Ni5Ge3 [C2/c], at 300 K by r²SCAN => median MFP of heat-carrying phonons 3.5 nm, median group speed of heat-conducting phonon modes 2.2 km/s, median lifetime of heat-carrying phonons 1.6 ps
KAs4O6Cl [P6/mmm] by r²SCAN+rVV10 => highest phonon frequency ω_max 820 cm⁻¹, phonon band centre 316 cm⁻¹, Debye temperature Θ_D based on the mean phonon frequency ⟨ω⟩ 606 K, largest phonon band gap 205 cm⁻¹, ZPVE 58.8 meV atom⁻¹, specific heat at constant volume at 298 K 0.502 J g⁻¹ K⁻¹
YCo12B6 [R-3m] by r²SCAN => coefficient of thermal expansion (CTE) in the a direction at room temperature 11.2 ppm/K, b-axis CTE at room temperature 11.2 ppm/K, c-axis CTE at room temperature 5.3 ppm/K
NaVSi2O6 [C2/c] by r²SCAN+U => highest phonon frequency ω_max 1149 cm⁻¹, highest longitudinal-optic mode frequency at the Brillouin zone centre 1149 cm⁻¹, phonon band centre 479 cm⁻¹, Debye temperature Θ_D based on the mean phonon frequency ⟨ω⟩ 919 K, largest phonon band gap 108 cm⁻¹, ZPVE 89.1 meV atom⁻¹